Simulation summary

## cluster of 5 Fe atoms on adsorbate-free Si(100) in the p(2×2) buckled-dimer reconstruction, most stable configuration found, no reaction with the surface
DFT (PBEsol) results
remark: the same calculation in r2SCAN+rVV10 missed its lab check; an atom lies within the surface; rests on an intact structure that is metastable against reacting with the surface; the flat form isn't level
excess energy per atom relative to the bulk metal: 0.67 eV
average energy per atom needed to remove all atoms of the cluster from the surface to vacuum as free atoms: 4.99 eV

## amorphous In-Ga-Zn oxide (In:Ga:Zn = 5:1:6), O atom (bonded to 1 Ga and 3 Zn at 1.82 to 2.09 Å), defect-free, quenched sample 7
r2SCAN with semicore states results
remark: such values missed their lab check; a learned potential made the glass
C_Q (e²qQ/h) of ¹⁷O: -3.63 MHz

## zincblende ZnS(110) surface with one H2S adsorbed per surface Zn atom and 1/3 of the molecules dissociated to SH + H, band of the Mo-S stretch of S bonded to Mo and Zn (one mode per cell) at the reacting site after the step S-H* + MoO2Cl2 → S-MoO2Cl* + HCl, 1.2 nm² surface cell
r2SCAN+rVV10 results
remark: the product may have lower forms
average length of the stretching bonds: 2.251 Å
axial component of the bond's Cartesian interatomic force constant: 15.9 eV/Å²

## Ta2AlC (space group P63/mmc), Ag migration by the vacancy mechanism, on Al's site, paired with a vacancy of Al
r2SCAN meta-GGA results
remark: not checked against measurements
Eb(solute–vacancy), with Eb > 0 for attraction: -0.13 eV